Cd4MgZnSe5Te (space group Cm) by RS-DDH => theoretical band gap 1.85 eV
La3GaC (space group Pm-3m) by HSE06 hybrid DFT => theoretical band gap 0.00 eV